{"formula": "CdHgSeTe", "sg": "P3m1", "case": "Ga substituting for Cd, 1 in 9", "xc": "PBEsol", "calculated HOMO-LUMO gap [eV]": 0.000}
{"formula": "Al6P2NAs3", "sg": "P31m, #157", "case": "erbium at the aluminum position (site 1 of 3), 1 in 18", "xc": "HSE06+D3(BJ)", "calculated HOMO-LUMO gap [eV]": 1.277, "total spin magnetic moment of the cell [μ_B]": 3, "highest spin magnetic moment among all atomic sites [μ_B]": 2.976}
{"formula": "Ge9Si", "sg": "Cm", "case": "neutral Ge vacancy (site 5 of 9), 30-atom cell", "xc": "GFN1-xTB (tight binding)", "calculated HOMO-LUMO gap [eV]": 0.000}
{"formula": "Hf2ZrTiO8", "sg": "Pmm2", "case": "N substituting for O (site 6 of 8), 6.25% N", "xc": "r2SCANh", "calculated HOMO-LUMO gap [eV]": 2.039, "total spin magnetic moment of the cell [μ_B]": 1, "highest spin magnetic moment among all atomic sites [μ_B]": 0.547}